Calculated properties

| Crystal | Space group | Case | Theory | Remark | Result |
|---|---|---|---|---|---|
| ordered Mg$_{0.5}$Zn$_{0.5}$O | #26 | S at the O position, an ordered alloy, on the 2a site with 2 Mg + 2 Zn neighbours at a mean 1.98 Å, with the pure elements as reservoirs | rev-vdW-DF2 with HSE06 band edges | not checked against measurements | midgap formation energy 2.92 eV; stable charge state q at midgap E$_F$ 0.00 e |
| reaction Cu(P(CH3)3)(Cp)* → Cu(Cp)* + P(CH3)3* on Al/Cu-terminated θ-CuAl2(101) | - | - | r2SCAN+rVV10//rev-vdW-DF2 | the same calculation in rev-vdW-DF2 missed its lab check; a bond is so stretched that an adsorbate may be little more than its pieces | E$_a$ from the adsorbed reactant 0.66 eV |